Computed values

With rev-vdW-DF2, we obtain for Ru(CO)5 adsorbed on Ru(0001) precovered with 7.5 H per nm² (1.59 nm² cell) (remark: a ligand is bound by another atom than usual; it may split as it lands) a shortest bond from adsorbate Ru to surface Ru of 2.63 Å, a shortest bond from adsorbate C to surface Ru of 2.02 Å, a shortest bond from adsorbate O to surface Ru of 2.23 Å, a Ru-O bond length within the adsorbate of 2.34 Å, a longest C-O bond length within the adsorbate of 1.25 Å and a longest Ru-C bond length within the adsorbate of 2.33 Å.